Q: What does SevenNet-0 (machine-learned potential) give for Na2CuBi (No. 63)?
A: The lowest Γ-point phonon frequency excluding acoustic modes (imaginary reported as negative) is 39.07 cm-1.

Q: What does vdW-DF-cx give for CsRbAuF6 (No. 8) ((010) plane strained biaxially by +3%) (remark: doubtful: the average over energy may be far from the value at the Fermi level itself, and can even change the other way)?
A: The density of states within about 0.2 eV of the Fermi energy is 0.603 states/eV per atom.

Q: What does DFT-HSE06 give for Gd2ScInO (No. 123) (remark: not the ground state)?
A: The calculated VBM–CBM gap is 0.00 eV.

Q: What does DFT-r2SCAN give for BaNb2F6 (No. 162)?
A: The ΔE_f is -3.06 eV per atom.

Q: What does DFT-PBEsol give for GaAl3As2BiSb (No. 8)?
A: The ΔE_f is -0.16 eV per atom.

Task: estimate the HSE06+D3(BJ) result for Zr2SnS2Se4 (No. 156).
Answer: calculated VBM–CBM gap 0.74 eV

Q: What does PET-OMat-S (machine-learned potential) give for Ti4Al3 (No. 139)?
A: The V/N is 16.7 Å3/atom.

Task: estimate the DFT-HSE06 result for LaLu3Se4F4 (No. 44) (cell parameters taken from LaLu3S4F4).
Answer: calculated VBM–CBM gap 2.55 eV

Q: What does DFT-PBEsol give for BaNi2Ge2O7 (I4/mmm) (remark: not the ground state)?
A: The ΔE_f is -1.51 eV per atom.

Task: estimate the HSE06+D3 result for montroydite (mercury oxide) (+2% biaxial (001) strain at constant perpendicular cell length).
Answer: average nearest-neighbour interatomic distance 2.028 Å, distance from mercury to the closest atom in its first coordination shell 2.028 Å and maximum distance from Hg to its first-shell neighbors 2.030 Å

Q: What does DFT-r2SCAN give for Zr2CdN (No. 63)?
A: The ΔE_f is -1.10 eV per atom.

Q: What does DFT-HSE06 give for Zn2GeSiBiSb3 (No. 1)?
A: The calculated VBM–CBM gap is 0.45 eV.

Task: estimate the LAK result for SrMg2H6 (No. 123).
Answer: calculated direct band gap 3.393 eV

Task: estimate the DFT-r2SCAN result for Au2SnSb (No. 166) ((11-20) plane strained biaxially by +1.5%).
Answer: density of states within about 0.2 eV of the Fermi energy 0.450 states/eV per atom, average Fermi velocity 10.24 10⁵ m/s, strain energy per atom 2.645 meV/atom and mean biaxial stress (tension positive) 1.207 GPa

Task: estimate the DFT-r2SCAN result for LaInS3 (Pnma).
Answer: direction-averaged hole mass m_h (harmonic mean) 0.617 m0 and frequency of the highest optical mode at Γ in the computed cell 324.0 cm-1

Q: What does MACE-MPA-0 (machine-learned potential) give for TiMg2 (No. 191)?
A: The elastic stiffness c44 is 28.77 GPa, the Poisson's ratio (Hill) is 0.271, the longitudinal wave speed c_L in a polycrystal is 6.657 km s⁻¹, the speed of sound (shear waves, polycrystal) is 3.731 km s⁻¹ and the Θ_D (elastic) is 453.3 K.

Task: estimate the DFT-PBEsol result for MgCdSeTe (No. 160) (pressure: 2 GPa).
Answer: calculated VBM–CBM gap 1.01 eV

Q: What does DFT-PBEsol give for Ga2Al5P4Sb3 (No. 160) ((11-20) plane strained biaxially by +1.5%) (remark: without LO-TO splitting)?
A: The top zone-centre optical mode is 427 cm-1.

Q: What does DFT-PBEsol give for YRuIr (No. 74) ((001) plane strained biaxially by -1.5%)?
A: The lowest Γ-point phonon frequency excluding acoustic modes (imaginary reported as negative) is 77.10 cm-1.

Task: estimate the DFT-PBEsol result for GaPbIO6 (No. 149) ((0001) plane strained biaxially by +1%).
Answer: V/N 14.0 Å3/atom

Q: What does PET-OMat-S+D3(BJ) (machine-learned potential) give for SbNTe (No. 14) (+3% biaxial (001) strain at constant perpendicular cell length) (remark: doubtful: it relaxed to a cell whose proportions differ from the given one's by over 8%)?
A: The lowest Γ-point phonon frequency excluding acoustic modes (imaginary reported as negative) is -44.51 cm-1.

Q: What does TM give for Ta4C3O (Pm-3m) (remark: doubtful: the cell and its end members may not have kept one structure)?
A: The alloy formation enthalpy from the Fm-3m parent compounds TaC and TaO is -44.45 meV/atom.

Task: estimate the DFT-HSE06 result for ScPt2Ga (P63/mmc).
Answer: compression modulus 162 GPa

Q: What does r²SCAN+rVV10 give for Pb2ZnSSe2 (No. 164)?
A: The V/N is 24.3 Å3/atom.